InGa5Al2Sb8 (P1), neutral Al vacancy (site 1 of 2), 32-atom cell, from the pure elements
functional: PET-MAD-S 1.6 (machine-learned potential)
ΔEf: 2.3 eV

Y2ZnIn (Fm-3m), neutral Y vacancy, 32-atom cell
functional: DFT (PBEsol)
density of states within about 0.4 eV of the Fermi energy: 0.722 states/eV per atom

TiTe (titanium monotelluride) (Pnma, #62), (100)-oriented surface, 10.1 Å slab
functional: DFT (PBEsol)
density of states within about 0.2 eV of the Fermi energy: 1.083 states/eV per atom

RbNaZnS₂ (C2/c, #15), (001)-oriented surface, 10.6 Å slab
functional: HISS+SOC
remark: doubtful: it includes the strain energy of another functional's geometry
surface energy per unit area: 0.3 J m⁻²

wurtzite GaAs (P63mc), Sb substituting for Ga, 1 in 18
functional: DFT (PBEsol)
remark: doubtful
total magnetic moment per cell: 0.221 μB
largest local spin magnetic moment μ_spin: 0.018 μB

B20 RuGe, point defect Cl_Ge, 12.5% Cl substitution
functional: hybrid DFT (HSE06)
theoretical electronic gap between occupied and empty levels: 0.000 eV
total magnetic moment per cell: 1 μB
largest local spin magnetic moment μ_spin: 0.256 μB

Sn₃Pt₂S₁₀ (C2/m, #12), atomically thin sheet, 1L
functional: mBEEF
remark: doubtful: it includes the strain energy of another functional's geometry
formation energy from the elements: -0.4 eV atom⁻¹

Rb₂NaRuF₆ (Fm-3m, #225), point defect Fᵢ (q = 0), 30-atom simulation cell, with respect to the elemental phases
functional: SevenNet-0 (machine-learned potential)
ΔEf: -2.0 eV

La₂SnO₅ (Pbam, #55)
functional: DFT (r2SCAN)
average volume per atom: 14 Å^3/atom

Y3ZrAs4 (Cmmm)
functional: DFT (r2SCAN)
a-axis lattice constant: 8.106 Å
lattice constant b: 11.42 Å
c lattice constant: 4.036 Å

GdAgCu4 (F-43m)
functional: DFT (PBEsol)
density of states within about 0.4 eV of the Fermi energy: 0.501 states/eV per atom
spin polarisation of the electronic states near the Fermi level: -10.77 %
largest local spin magnetic moment μ_spin: 7.013 μB

ScHf₃Te₈ (C2/m, #12), atomically thin sheet, 1L
functional: HSE06+D3(BJ)
remark: doubtful: it includes the strain energy of another functional's geometry
formation energy from the elements: -0.8 eV atom⁻¹

BaSbAs (P3m1, #156)
functional: DFT (r2SCAN)
density of states within about 0.2 eV of the Fermi energy: 0.182 states/eV per atom
average band velocity magnitude at EF: 6.066 10⁵ m/s

Ba₂SrSb₂ (P-3m1, #164), (11-20)-oriented surface, 8.6 Å slab
functional: DFT (PBEsol)
IP: 3.0 eV

NiIn₂GeO₆ (R3, #146)
functional: hybrid DFT (HSE06)
theoretical max. energy gap near EF: 3.212 eV
theoretical electronic gap between occupied and empty levels: 3.212 eV
largest local spin magnetic moment μ_spin: 1.746 μB

HfTaC₂ (P4/nmm, #129), (110)-oriented surface, 11.3 Å slab
functional: hybrid DFT (HSE06)
remark: doubtful: it includes the strain energy of another functional's geometry
surface energy per unit area: 1.7 J m⁻²

LaYSn2 (Pm)
functional: DFT (r2SCAN)
bulk modulus B: 64 GPa

Sr₆AgCu (P-31c, #163), point defect Cd_Ag, 1-in-4 replacement
functional: hybrid DFT (HSE06)
ΔE_sub: 0.2 eV

BiSbTe3 (R3m), sheet, 2 layers
functional: HSE03
theoretical Eg: 0.7 eV

modified spinel zinc silicate, point defect Au_Si, 1-in-4 replacement
functional: hybrid DFT (HSE06)
theoretical max. energy gap near EF: 1.889 eV
theoretical electronic gap between occupied and empty levels: 1.211 eV
total magnetic moment per cell: 1 μB
largest local spin magnetic moment μ_spin: 0.348 μB
experiment: undoped Zn2SiO4 (willemite, R-3): band gap 5.4 eV

rhombohedral bismuth ferrite (R3c, #161), point defect Li_Fe, 1-in-8 replacement
functional: DFT (PBEsol)
total magnetic moment per cell: 3 μB
largest local spin magnetic moment μ_spin: 3.504 μB

Mg₄AsSe₂I (I-4, #82)
functional: PET-OMat-S (machine-learned potential)
Hill shear modulus: 14.49 GPa
VRH-averaged elastic modulus E: 38.40 GPa
elastic stiffness c11: 48.55 GPa
elastic stiffness c12: 32.86 GPa
elastic stiffness c13: 28.81 GPa
elastic stiffness c33: 50.25 GPa

BaPd₂PSb (I4/mmm, #139), point defect Vac_Ba (q = 0), 30-atom simulation cell, with respect to the elemental phases
functional: DFT (r2SCAN)
ΔEf: 4.5 eV

Sr₂Ca₄La (P3m1, #156), (11-20)-oriented surface, 9.7 Å slab
functional: hybrid DFT (HSE06)
density of states within about 0.2 eV of the Fermi energy: 1.126 states/eV per atom

Y₄Fe₄InGa (C2/m, #12)
functional: PET-OMat-S (machine-learned potential)
formation energy from the elements: -0.2 eV atom⁻¹

TiMo₃S₇Te (P3m1, #156), point defect Oᵢ (q = 0), 36-atom host supercell
functional: r2SCAN+rVV10
total magnetic moment per cell: 0.000 μB
largest local spin magnetic moment μ_spin: 0.000 μB

TaNbW₂ (F-43m, #216), point defect Pb_Nb, 1-in-8 replacement
functional: MS0
remark: doubtful: it includes the strain energy of another functional's geometry
ΔE_sub: 2.7 eV

AuCu₂In₄ (C2/m, #12), (100)-oriented surface, 10.7 Å slab
functional: hybrid DFT (HSE06)
workfunction: 4.2 eV

ScIn₂Se₄ (R-3m, #166), atomically thin sheet, 1L
functional: r2SCAN+D3(BJ)
cleaving energy: 0.3 J m⁻²

MgHg₂SSe₂ (Cmc2₁, #36)
functional: HSE12
theoretical Eg: 1.5 eV

Fe₃Al (triiron aluminide) (P4/mmm, #123), point defect Ni_Fe (next to 2 Al and 12 Fe), 1-in-24 replacement
functional: DFT (PBEsol)
ΔE_sub: 0.3 eV

Ba3Sc2Cu2O5S2 (I4/mmm), neutral O vacancy (site 1 of 2), 28-atom cell, from the pure elements
functional: DFT (PBEsol)
ΔEf: 6.4 eV